ZnCrO4 (zinc chromate) (No. 63) (ion: H, by: interstitial, directions: 3) was studied in a search for hops corrected in HSE06 (with a learned potential, which alone relaxed some or all structures), where its HSE06-calculated migration energy E_m for 3D diffusion of H_i equals 0.846 eV. Within HSE06 (on a learned potential's structures, which DFT didn't relax again where its forces were small, with any size correction from that potential's own relaxations, and in HSE06's lattice), Li2Ge2O5 (lithium digermanate) (No. 37) (remark: here with no correction for the supercell's size) is found to have a HSE06-calculated migration energy E_m for 3D diffusion of H_i of 1.065 eV. Within HSE06 (on a learned potential's structures, which DFT didn't relax again where its forces were small, with any size correction from that potential's own relaxations, and in HSE06's lattice), CrTaO4 (chromium tantalate) (No. 65) (ion: H, by: interstitial, directions: 3) (remark: here with no correction for the supercell's size) is found to have a HSE06-calculated migration energy E_m for 3D diffusion of H_i of 1.443 eV. Zn2Zr3O8 (No. 212) was studied in HSE06 (on a learned potential's structures, which DFT didn't relax again where its forces were small, with any size correction from that potential's own relaxations, and in HSE06's lattice), where its HSE06-calculated migration energy E_m for 3D diffusion of H_i equals 0.99 eV. Within HSE06 (on a learned potential's structures, which DFT didn't relax again where its forces were small, with any size correction from that potential's own relaxations, and in HSE06's lattice), LuPO4 (I41/a) is found to have a HSE06-calculated migration energy E_m for 3D diffusion of H_i of 0.519 eV. Tb3Fe5O12 garnet was studied in a search for hops corrected in HSE06 (with a learned potential, which alone relaxed some or all structures), where its HSE06-calculated migration energy E_m for 3D diffusion of H_i equals 0.508 eV. Within HSE06 (on a learned potential's structures, which DFT didn't relax again where its forces were small, with any size correction from that potential's own relaxations, and in HSE06's lattice), inverse trirutile V2WO6 is found to have a HSE06-calculated migration energy E_m for 3D diffusion of H_i of 1.211 eV. Within HSE06 (on a learned potential's structures, which DFT didn't relax again where its forces were small, with any size correction from that potential's own relaxations, and in HSE06's lattice), akimotoite (MgSiO3) (R-3) is found to have a HSE06-calculated migration energy E_m for 3D diffusion of H_i of 0.95 eV. BaSr3Ti4O12 (No. 123) was studied in HSE06 (on a learned potential's structures, which DFT didn't relax again where its forces were small, with any size correction from that potential's own relaxations, and in HSE06's lattice), where its HSE06-calculated migration energy E_m for 3D diffusion of H_i equals 0.362 eV. Y3In5O12 (No. 230) was studied in a search for hops corrected in HSE06 (with a learned potential, which alone relaxed some or all structures), where its HSE06-calculated migration energy E_m for 3D diffusion of H_i equals 0.591 eV. Within a search for hops corrected in HSE06 (with a learned potential, which alone relaxed some or all structures), lambda-manganese dioxide (ion: H, by: interstitial, directions: 3) is found to have a HSE06-calculated migration energy E_m for 3D diffusion of H_i of 1.79 eV. CaWO4 (I41/a) was studied in HSE06 (on a learned potential's structures, which DFT didn't relax again where its forces were small, with any size correction from that potential's own relaxations, and in HSE06's lattice), where its HSE06-calculated migration energy E_m for 3D diffusion of H_i equals 0.526 eV. Within a search for hops corrected in HSE06 (with a learned potential, which alone relaxed some or all structures), trigonal lithium niobate is found to have a HSE06-calculated migration energy E_m for 3D diffusion of H_i of 0.816 eV. Within a search for hops corrected in HSE06 (with a learned potential, which alone relaxed some or all structures), LaNb7O19 (No. 150) (remark: here with no correction for the supercell's size) is found to have a HSE06-calculated migration energy E_m for 3D diffusion of H_i of 1.537 eV. Within a search for hops corrected in HSE06 (with a learned potential, which alone relaxed some or all structures), Al2Ge2O7 (C2/c) is found to have a HSE06-calculated migration energy E_m for 3D diffusion of H_i of 1.075 eV. Within HSE06 (on a learned potential's structures, which DFT didn't relax again where its forces were small, with any size correction from that potential's own relaxations, and in HSE06's lattice), Ba2NdV3O11 (No. 14) is found to have a HSE06-calculated migration energy E_m for 3D diffusion of H_i of 0.792 eV. NdAsO4 (neodymium arsenate) (No. 88) was studied in a search for hops corrected in HSE06 (with a learned potential, which alone relaxed some or all structures), where its HSE06-calculated migration energy E_m for 3D diffusion of H_i equals 0.49 eV. In2Ti2O7 (C2/m) (ion: H, by: interstitial, directions: 3) was studied in a search for hops corrected in HSE06 (with a learned potential, which alone relaxed some or all structures), where its HSE06-calculated migration energy E_m for 3D diffusion of H_i equals 0.856 eV. Within a search for hops corrected in HSE06 (with a learned potential, which alone relaxed some or all structures), tusionite (MnSn(BO3)2) (ion: H, by: interstitial, directions: 3) is found to have a HSE06-calculated migration energy E_m for 3D diffusion of H_i of 0.951 eV. Within a search for hops corrected in HSE06 (with a learned potential, which alone relaxed some or all structures), KTaO3 (Pm-3m) is found to have a HSE06-calculated migration energy E_m for 3D diffusion of H_i of 0.563 eV. Within HSE06 (on a learned potential's structures, which DFT didn't relax again where its forces were small, with any size correction from that potential's own relaxations, and in HSE06's lattice), MgV4O8 (No. 44) (remark: here with no correction for the supercell's size) is found to have a HSE06-calculated migration energy E_m for 3D diffusion of H_i of 1.638 eV.